We ran r²SCAN+rVV10 on CH14CoN11O7 in I41md and found that its mean Bader basin volume V_Bader of Co is 7.6 Å³, its mean Bader basin volume V_Bader of C is 6.0 Å³, its mean Bader basin volume V_Bader of O is 15.3 Å³, its mean Bader basin volume V_Bader of N is 11.4 Å³ and its mean Bader basin volume V_Bader of H is 2.8 Å³.

When Tl4CaBr6 in R-3c is calculated with r²SCAN+rVV10, the mean Bader basin volume V_Bader of Tl is 32.4 Å³, the mean Bader basin volume V_Bader of Ca is 13.3 Å³ and the mean Bader basin volume V_Bader of Br is 37.3 Å³.